Computed values

MoMn3Ge2C2 (space group P3m1) by SevenNet-l3i5 (machine-learned potential) => shear modulus (Hill average) 44.63 GPa, Young's modulus (Hill average) 123.0 GPa, elastic constant C11 214.7 GPa, elastic constant C12 133.4 GPa, elastic constant C13 148.1 GPa, elastic constant C33 223.7 GPa
CaPN (space group P21/m) by PBEsol => shear modulus (Hill average) 43.47 GPa, Young's modulus (Hill average) 109.7 GPa, Poisson's ratio (Hill average) 0.262, longitudinal speed of sound in a polycrystal 6.819 km/s, transverse speed of sound in a polycrystal 3.875 km/s, elastic Debye temperature 506.2 K
ZrCoAl5 (space group P4/mmm) by MACE-MPA-0 (machine-learned potential) => shear modulus (Hill average) 87.24 GPa, Young's modulus (Hill average) 213.7 GPa, elastic constant C11 231.6 GPa, elastic constant C12 66.12 GPa, elastic constant C13 77.25 GPa, elastic constant C33 263.7 GPa
MgMnNi2C (space group P4/mmm) by r²SCAN (remark: not the ground state; doubtful) => shear modulus (Hill average) 69.72 GPa, Young's modulus (Hill average) 180.4 GPa, elastic constant C11 285.8 GPa, elastic constant C12 107.1 GPa, elastic constant C13 67.13 GPa, elastic constant C33 266.4 GPa
LuIn3C6N12 (space group R3) by PET-MAD-S 1.6 (machine-learned potential) => shear modulus (Hill average) 28.29 GPa, Young's modulus (Hill average) 75.19 GPa, highest zone-centre vibration of the computed cell 2128 cm⁻¹, energy of mixing from Lu2C3N6 and In2C3N6 in the R-3c structure 3.108 meV/atom, Poisson's ratio (Hill average) 0.329, longitudinal speed of sound in a polycrystal 5.265 km/s
KBC (space group P-6m2) by r²SCAN => shear modulus (Hill average) 103.0 GPa, Young's modulus (Hill average) 243.6 GPa, elastic constant C11 398.5 GPa, elastic constant C12 68.18 GPa, elastic constant C13 -2.12 GPa
ordered NiIn0.25Al0.75 (space group P4/mmm) by PET-OMat-S (machine-learned potential) => shear modulus (Hill average) 62.89 GPa, Young's modulus (Hill average) 164.6 GPa, elastic constant C11 185.5 GPa, elastic constant C12 127.3 GPa, elastic constant C13 113.4 GPa, elastic constant C33 208.0 GPa
Ga4NSbPAs (space group I-4) by PBEsol => shear modulus (Hill average) 46.47 GPa, Young's modulus (Hill average) 117.6 GPa, highest zone-centre vibration of the computed cell 513.2 cm⁻¹, energy of mixing from Ga4NP2As and Ga4NSb2As in the I-42m structure 12.22 meV/atom, Poisson's ratio (Hill average) 0.266, Vickers hardness (empirical estimate) 7.017 GPa
CaNbNO2 (space group P4mm) by MACE-MPA-0 (machine-learned potential) => shear modulus (Hill average) 45.87 GPa, Young's modulus (Hill average) 119.6 GPa, elastic constant C11 206.0 GPa, elastic constant C12 59.21 GPa, elastic constant C13 83.36 GPa, elastic constant C33 100.1 GPa
InAl3B2P6 (space group P3m1) by PET-OMat-S (machine-learned potential) => shear modulus (Hill average) 46.48 GPa, Young's modulus (Hill average) 118.7 GPa, elastic constant C11 137.6 GPa, elastic constant C12 52.55 GPa, elastic constant C13 52.25 GPa, elastic constant C33 223.6 GPa
HfAu2Zn (space group P4/mmm) by MACE-MPA-0 (machine-learned potential) => shear modulus (Hill average) 35.53 GPa, Young's modulus (Hill average) 96.77 GPa, elastic constant C11 138.3 GPa, elastic constant C12 109.7 GPa, elastic constant C13 102.6 GPa, elastic constant C33 143.2 GPa
LuScNb2O8 (space group Cm) by MACE-MPA-0 (machine-learned potential) => shear modulus (Hill average) 44.58 GPa, Young's modulus (Hill average) 120.2 GPa, Poisson's ratio (Hill average) 0.348, longitudinal speed of sound in a polycrystal 6.181 km/s, transverse speed of sound in a polycrystal 2.984 km/s, elastic Debye temperature 407.2 K